{"formula": "monoclinic BaPtH4", "sg": "C2/c, monoclinic", "xc": "r2SCAN meta-GGA", "density [g/cm³]": 6.56, "energy above competing phases [meV/atom]": -49, "cohesive energy [eV/atom]": 3.50}
{"formula": "rhombohedral Sr3Fe4O12", "sg": "R3m, rhombohedral", "xc": "r2SCAN meta-GGA", "density [g/cm³]": 4.87, "cohesive energy [eV/atom]": 5.03}
{"formula": "tetragonal Fe2BrF5", "sg": "P4/nbm, tetragonal", "xc": "r2SCAN+rVV10", "density [g/cm³]": 3.80, "cohesive energy [eV/atom]": 4.24}
{"formula": "trigonal ZrSeS", "sg": "P3m1, trigonal", "xc": "r2SCAN+D4", "density [g/cm³]": 4.55, "energy above competing phases [meV/atom]": 0}
{"formula": "TiAu2", "sg": "I4/mmm", "xc": "r2SCAN meta-GGA", "density [g/cm³]": 14.50, "energy above competing phases [meV/atom]": -61, "cohesive energy [eV/atom]": 4.33, "states at Fermi level [per eV per atom]": 0.41}
{"formula": "hexagonal Ti2W3SiC4", "sg": "P6_3/mmc, hexagonal", "case": "spin polarization neglected", "xc": "DFT (PBE)", "density [g/cm³]": 10.68, "cohesive energy [eV/atom]": 7.54, "states at Fermi level [per eV per atom]": 0.40}
{"formula": "MnFeAsO6", "sg": "P42nm", "xc": "r2SCAN+U", "density [g/cm³]": 5.42, "energy above competing phases [meV/atom]": 20}
{"formula": "rhombohedral Sr2HfGeO6", "sg": "R-3, rhombohedral", "xc": "r2SCAN meta-GGA", "density [g/cm³]": 7.05, "cohesive energy [eV/atom]": 6.17}
{"formula": "HgBF4", "sg": "Pmm2", "xc": "r2SCAN meta-GGA", "density [g/cm³]": 5.24, "cohesive energy [eV/atom]": 4.20}
{"formula": "orthorhombic CsCrO2", "sg": "Pna2_1, orthorhombic", "xc": "r2SCAN+U", "density [g/cm³]": 4.84, "energy above competing phases [meV/atom]": 167}
{"formula": "FeRhPtCu", "sg": "F-43m", "xc": "r2SCAN meta-GGA", "density [g/cm³]": 13.02, "cohesive energy [eV/atom]": 5.15, "states at Fermi level [per eV per atom]": 0.273}
{"formula": "rhombohedral CsLaTe2", "sg": "R-3m, rhombohedral", "xc": "r2SCAN+rVV10", "density [g/cm³]": 5.10, "energy above competing phases [meV/atom]": -110, "cohesive energy [eV/atom]": 4.26}
{"formula": "V2O5", "sg": "I41", "experiment": "V2O5 (Pmmn): cohesive energy 5.6292 eV per atom (0 K); V2O5 (orthorhombic, Pmmn): density 3.35 g/cm³", "xc": "r2SCAN meta-GGA", "density [g/cm³]": 1.85, "cohesive energy [eV/atom]": 5.78}
{"formula": "Cs2FeAuF6", "sg": "I4/mmm", "xc": "r2SCAN+U", "density [g/cm³]": 5.58, "energy above competing phases [meV/atom]": 92}
{"formula": "orthorhombic VSb", "sg": "Cmcm, orthorhombic", "xc": "DFT (PBEsol)", "density [g/cm³]": 7.23, "states at Fermi level [per eV per atom]": 0.41}
{"formula": "monoclinic Fe2Se3", "sg": "C2/m, monoclinic", "xc": "r2SCAN meta-GGA", "density [g/cm³]": 4.51, "cohesive energy [eV/atom]": 3.71}
{"formula": "monoclinic GeReO4", "sg": "C2/m, monoclinic", "xc": "r2SCAN meta-GGA", "density [g/cm³]": 8.83, "energy above competing phases [meV/atom]": 64, "cohesive energy [eV/atom]": 5.46}
{"formula": "orthorhombic CNCl3", "sg": "Pnma, orthorhombic", "xc": "r2SCAN+D4", "density [g/cm³]": 1.81, "energy above competing phases [meV/atom]": 263}
{"formula": "monoclinic P8Cl", "sg": "C2/m, monoclinic", "xc": "r2SCAN+rVV10", "density [g/cm³]": 2.50, "energy above competing phases [meV/atom]": 31, "cohesive energy [eV/atom]": 3.40}
{"formula": "trigonal Bi2Fe2Mo2O13", "sg": "P312, trigonal", "xc": "r2SCAN meta-GGA", "density [g/cm³]": 5.21, "cohesive energy [eV/atom]": 4.92}
{"formula": "NaCo2O4", "sg": "P21/m", "xc": "DFT (PBEsol)", "density [g/cm³]": 4.55, "states at Fermi level [per eV per atom]": 0.74}
{"formula": "rhombohedral K2La2MnO5", "sg": "R3m, rhombohedral", "xc": "r2SCAN meta-GGA", "density [g/cm³]": 4.67, "energy above competing phases [meV/atom]": 40, "cohesive energy [eV/atom]": 5.34}
{"formula": "RbCo4O8", "sg": "P63/mmc", "xc": "r2SCAN meta-GGA", "density [g/cm³]": 4.10, "energy above competing phases [meV/atom]": 33, "cohesive energy [eV/atom]": 4.56, "states at Fermi level [per eV per atom]": 0.32}
{"formula": "monoclinic ZnFeO2", "sg": "C2/m, monoclinic", "xc": "r2SCAN+U", "density [g/cm³]": 6.33}
{"formula": "MgRuO4", "sg": "I41md", "xc": "r2SCAN meta-GGA", "density [g/cm³]": 4.91, "cohesive energy [eV/atom]": 4.80, "states at Fermi level [per eV per atom]": 0.162}
{"formula": "monoclinic RbBi2IF6", "sg": "C2/m, monoclinic", "xc": "r2SCAN+rVV10", "density [g/cm³]": 6.62, "cohesive energy [eV/atom]": 3.73}
{"formula": "rhombohedral BaSrTi2O6", "sg": "R3m, rhombohedral", "xc": "r2SCAN meta-GGA", "density [g/cm³]": 5.54, "energy above competing phases [meV/atom]": 8, "cohesive energy [eV/atom]": 6.45}
{"formula": "tetragonal TiW2Cu2", "sg": "P4/nmm, tetragonal", "xc": "DFT (PBE)", "density [g/cm³]": 12.32, "energy above competing phases [meV/atom]": 13, "cohesive energy [eV/atom]": 5.89, "states at Fermi level [per eV per atom]": 0.39}
{"formula": "hexagonal NbSb", "sg": "P6_3/mmc, hexagonal", "xc": "DFT (PBE)", "density [g/cm³]": 8.38, "energy above competing phases [meV/atom]": 153, "cohesive energy [eV/atom]": 4.98, "states at Fermi level [per eV per atom]": 0.42}
{"formula": "tetragonal GdPaO4", "sg": "P4/mmm, tetragonal", "xc": "DFT (PBE)", "density [g/cm³]": 9.40, "energy above competing phases [meV/atom]": 3, "cohesive energy [eV/atom]": 7.52}
{"formula": "tetragonal CuGaBr4", "sg": "P-42c, tetragonal", "xc": "r2SCAN meta-GGA", "density [g/cm³]": 4.24, "energy above competing phases [meV/atom]": -38, "cohesive energy [eV/atom]": 2.79}
{"formula": "NaPb2IO6", "sg": "P21/c", "xc": "r2SCAN meta-GGA", "density [g/cm³]": 7.77, "energy above competing phases [meV/atom]": -37, "cohesive energy [eV/atom]": 3.57}